Compound & Space group & System & Method & Calculated smallest direct gap [eV] & lab value \\
\hline
CdBrI & P-4m2 & on the lattice of HgBrI & r²SCAN+rVV10 & 2.279 & - \\
mercuric sulfide & P3$_{2}$21 & - & PBE & 1.820 & band gap 2.0 eV (α (cinnabar, hexagonal)) \\